Calculated properties

| Compound | Space group | Theory | Remark | Magnetic moment [μB/atom] |
|---|---|---|---|---|
| triclinic InZr₃N₅ | P1̄, #2 | r2SCAN+rVV10 | - | 0.00 |
| CuHfVO5 | Cmc21 | r²SCAN | - | 0.00 |
| tetragonal Ba₃Mn₃Hg₂As₃ | P4/nmm, #129 | r²SCAN | - | 0.00 |
| orthorhombic MnGa₂Si₃ | Cmmm, #65 | r²SCAN | the magnetic order is undecided | 0.00 |
| triclinic LuMgTiH₇ | P1̄, #2 | r2SCAN+rVV10 | - | 0.00 |
| trigonal SrMgSi₂F₁₂ | P3̄, #147 | r²SCAN | - | 0.00 |
| tetragonal SrRu₂O₄ | P4₂/mmc, #131 | r²SCAN | - | 0.00 |
| hexagonal Ca₅As₃ | P6₃/mcm, #193 | r2SCAN+rVV10 | the magnetic order is undecided | 0.12 |
| monoclinic YRuVO₆ | P2/c, #13 | r²SCAN | - | 0.00 |
| rhombohedral AgAsSe₂ | R3̄m, #166 | r²SCAN | - | 0.00 |
| tetragonal cupric oxide | I4₁/acd, #142 | r2SCAN+U+rVV10 | - | 0.00 |
| CaSn2 | C2/m | r2SCAN+rVV10 | - | 0.00 |
| tetragonal cobalt(II) oxide | P4₂/mmc, #131 | r2SCAN+U | - | 0.00 |
| cubic RbPd₂F₆ | Fd3̄m, #227 | r²SCAN | - | 0.33 |
| rhombohedral Zr₂Ti₆CrMn₆Fe₉ | R3̄m, #166 | r²SCAN | - | 1.00 |
| orthorhombic Co₂PdPtGe₂ | Amm2, #38 | r²SCAN | - | 0.00 |
| monoclinic Tl₂Cd₃Te₄ | C2/c, #15 | r2SCAN+rVV10 | - | 0.00 |
| InAlTe3 | Cc | r2SCAN+rVV10 | - | 0.00 |
| tetragonal Ta₂WSi | P4₂/nbc, #133 | r²SCAN | - | 0.00 |
| cubic Co₃Sn₃As₄ | Im3̄m, #229 | r2SCAN+rVV10 | - | 0.25 |
| GaNbWS5 | P63mc | r2SCAN+rVV10 | the magnetic order is undecided | 0.05 |
| monoclinic Ag₂CdGeO₄ | Pc, #7 | r²SCAN | - | 0.00 |
| orthorhombic VBi | Cmcm, #63 | r2SCAN+rVV10 | - | 0.00 |
| ThFeSi | P4/nmm | r²SCAN | - | 0.00 |